DFT results

Ga1 Na2 Pt3 (R3̄m, rhombohedral) / DFT-r2SCAN / imaginary part of the interband dielectric function at 0.5 eV: 30 / imaginary part of the interband dielectric function at 0.75 eV: 27 / imaginary part of the interband dielectric function at 1 eV: 21 / imaginary part of the interband dielectric function at 1.25 eV: 23 / imaginary part of the interband dielectric function at 1.5 eV: 27 / imaginary part of the interband dielectric function at 2 eV: 15
Nb2VIr (P42/mmc) / DFT-r2SCAN / absorption cross section per particle volume (C_abs/V) for a small sphere immersed in water, 400 to 700 nm: 9.5 μm²/μm³ / absorption cross section per particle volume (C_abs/V) for a small sphere immersed in water, 700 to 1350 nm: 2.8 μm²/μm³
C2 Ga1 Hf4 P1 (P6̄m2, hexagonal) / DFT-r2SCAN / color coordinate L*: 72 / redness (a*): 3 / b* value: 2 / chroma (C*_ab): 3
monazite-type BiPO4 (P21/c) / DFT-r2SCAN / electron effective mass: 0.78 m_e
Ca4 F12 Rb3 (Im3̄, cubic) / DFT-r2SCAN / saturation magnetisation μ_0M_s: 0.033 T / P(E_F): -99 %
O7 Sc2 Ti2 (C2/m, monoclinic) / r²SCAN with spin–orbit coupling / spin-splitting energy ΔE (VB): 0.00 meV / valence-band spin-splitting strength α_v: 0.00 eV Å / spin splitting Δ_CB: 0.00 meV / linear spin-splitting coefficient of the conduction band: 0.00 eV Å
Bi2 F11 Fe1 (Ibam, orthorhombic) / DFT-HSE06 / theoretical E_gap: 0.3 eV
Al1 Cu3 Ni6 (P2₁/m, monoclinic) / DFT-r2SCAN / cell volume per atom: 11 Å^3/atom
Cl5 Cs1 Cu1 Mn1 (C2/c, monoclinic) / DFT-HSE06 / maximum magnitude of the atomic-sphere moment μ(Mn): 4.42 μ_B / maximum magnitude of the atomic-sphere moment μ(Cu): 0.66 μ_B
Se1 Te1 V1 (C2/m, monoclinic) / r²SCAN+rVV10 / elastic constant C11: 31.1 GPa / elastic constant C12: 31.1 GPa / elastic constant C13: 20.3 GPa / elastic constant C22: 65.5 GPa / elastic constant C23: 34.2 GPa / elastic constant C33: 92.5 GPa
Ag2 Mg2 Sn1 (P4/mbm, tetragonal) / DFT-r2SCAN / ħω_p: 6.43 eV / √⟨v_F²⟩: 10.1 ×10⁵ m/s / resistivity–mean free path product (ρλ): 12.8 ×10⁻¹⁶ Ω m² / lowest Drude plasma frequency: 6.10 eV / plasma frequency along the direction where it is highest: 7.06 eV / product of bulk resistivity and mean free path (ρ_0λ) along the optimal axis: 11.4 ×10⁻¹⁶ Ω m²
B6 Cd1 Hf1 O18 Sr6 (R3̄, rhombohedral) / DFT-r2SCAN / modulus of rigidity (G): 42.3 GPa / elastic modulus: 108 GPa / Poisson coefficient: 0.27 / ρ: 4.83 g/cm3 / inverse volume compressibility: 77.1 GPa / universal anisotropic index: 0.43